At the HSE06 level, H_i in the interfacial region of Si₃N₄ on Si(111) (0.3 Å into the Si from interface 1, bonded to 1 N at charge +1, bonded to 1 Si at charge -1) (remark: one site in one model; one charge is only metastable; this method missed its lab check) shows a defect level for the vertical transition from charge -1 to 0, measured from the silicon valence band edge of 1.10 eV, a lattice relaxation energy following the vertical -1 → 0 transition of 0.22 eV and a total mass-weighted displacement, 0/-1 of 2.3 amu^½ Å.